Calculated properties

* Ta4Cr3 (P6/mmm), +1.2% uniaxial strain along [0001]: PET-OMat-S (machine-learned potential) V/N 15.6 Å³ per atom
* orthorhombic ZrTiPdPtSi2 (I212121, orthorhombic): r²SCAN V/N 17.8 Å³ per atom
* monoclinic ordered SiSe0.5S1.5 (C2, monoclinic): GGA-PBEsol total (electronic + ionic) dielectric constant 8.2
* orthorhombic Sc2S2Se (Immm, orthorhombic), +1% strain applied along the [001] axis: r²SCAN V/N 23.0 Å³ per atom